{"compound": "ScPtSn", "space_group": "P-62c", "system": "(10-10) surface, ending in Sc over Sc and 2 Pt", "method": "DFT-r2SCAN", "shift of the outer Sc atoms toward the vacuum, relative to the slab midplane [Å]": -0.28}